DFT results

N4 Sc3 Ta1 (space group Pm-3m, #221) by DFT-r2SCAN => highest zone-centre vibrational wavenumber excluding the longitudinal-optical (LO) shift 549 cm^-1, frequency of the lowest-lying optical mode 190 cm^-1, phonon ω_rms 394 cm^-1
CuTi2O5 (space group C2/c) by Boltzmann equation in r2SCAN+U (remark: without scattering by spins) => ratio of κph along the most conductive direction to that along the least conductive (300 K, Boltzmann equation, r²SCAN+U) 1.40, lattice thermal conductivity along the least conductive direction at 300 K (BTE, r2SCAN+U) 4.78 W/(m K), r2SCAN+U BTE lattice thermal conductivity κ_lat at 300 K, averaged over x, y and z 5.45 W/(m K), mean phonon thermal conductivity κph at 300 K and 20 nm grain size calculated using r2SCAN with a Hubbard U correction 3.29 W/(m K)
C2 K1 Nd1 O6 (space group Pmn2_1, #31) by PBE0 => cell volume per atom 13.7 Å³ per atom
As4 Be1 Cd1 Ge2 (space group I-42m, #121), (211) surface by r2SCAN+rVV10 => surface energy per unit area 0.82 J m⁻²
Ba1 Nb8 O14 (space group Pbam, #55) by perturbation theory (r2SCAN) => ε∞ (AMSET input) 10.9
Y2GeO5 (space group C2/c) by DFT-r2SCAN => calculated density 4.86 g/cm^3, energy above the lowest-energy combination of other phases -2 meV atom⁻¹, cohesive energy per atom 6.47 eV atom⁻¹ [experiment: Y2GeO5 (phase not stated): density = 4.83 g/cm³]
Cu2VO3(AsO4) (space group Cm) by Boltzmann equation in r2SCAN+U => mean fractional linewidth ⟨Γ/ω⟩ at T = 300 K from the r2SCAN+U phonon Boltzmann equation 17.61 %
SrPd3O4 (space group Pm-3n) by DFT-r2SCAN => modulus of rigidity (G) 71 GPa, Young's modulus E 187 GPa
ordered Hg0.5Cd0.25Zn0.25S (space group I-42m, #121) by an optimally tuned hybrid with spin-orbit coupling => theoretical bandgap 1.67 eV
Cs2 Li1 Nb1 S4 (space group Fddd, #70) by r2SCAN+rVV10 => theoretical bandgap 2.65 eV
Pt3AuBi8 (space group R-3) by DFT-r2SCAN => calculated density 12.82 g/cm^3, energy above the lowest-energy combination of other phases 12 meV atom⁻¹, cohesive energy per atom 3.42 eV atom⁻¹, N(EF) 0.35 per eV per atom
As1 I1 Zn2 (space group I-42d, #122), (101) surface by DFT-r2SCAN => surface energy per unit area 0.30 J m⁻²